{"formula": "V3MoRu2", "sg": "P-3m1", "xc": "DFT-r2SCAN", "bulk modulus B [GPa]": 264}
{"formula": "copper(I) selenocyanate (CuSeCN)", "sg": "R3m", "xc": "DFT-r2SCAN", "bulk modulus B [GPa]": 45}
{"formula": "Ho2AuZn16", "sg": "R3m", "xc": "DFT-r2SCAN", "bulk modulus B [GPa]": 100}
{"formula": "TaNi15Sb4", "sg": "P4/mmm", "xc": "DFT-r2SCAN", "bulk modulus B [GPa]": 192}
{"formula": "MnGa4O8", "sg": "C2/m", "xc": "DFT-r2SCAN", "bulk modulus B [GPa]": 169}
{"formula": "DyGa", "sg": "Cmcm", "xc": "r2SCAN+rVV10", "bulk modulus B [GPa]": 76}
{"formula": "Sc15NbGe32", "sg": "Cm", "xc": "DFT-r2SCAN", "bulk modulus B [GPa]": 89}
{"formula": "GdRhIn5", "sg": "P4/mmm", "xc": "DFT-r2SCAN", "bulk modulus B [GPa]": 78}
{"formula": "Y3Ni6Al2", "sg": "Im-3m", "xc": "DFT-r2SCAN", "bulk modulus B [GPa]": 110}
{"formula": "Sm16WZn7Sb32", "sg": "I-42m", "xc": "r2SCAN+rVV10", "bulk modulus B [GPa]": 65}
{"formula": "Fe-langasite Ba3Fe3TaSi2O14", "xc": "r2SCAN+U", "bulk modulus B [GPa]": 93}
{"formula": "CrB-type yttrium monosilicide", "xc": "DFT-r2SCAN", "bulk modulus B [GPa]": 93}
{"formula": "Ba3CaGe2", "sg": "P21/m", "xc": "r2SCAN+rVV10", "bulk modulus B [GPa]": 29}
{"formula": "TiNb6Mo3", "sg": "C2/m", "xc": "DFT-r2SCAN", "bulk modulus B [GPa]": 193}
{"formula": "AgCuAl2O4", "sg": "P-6m2", "xc": "r2SCAN+rVV10", "bulk modulus B [GPa]": 185}
{"formula": "DyPd7Au4", "sg": "P-1", "xc": "DFT-r2SCAN", "bulk modulus B [GPa]": 158}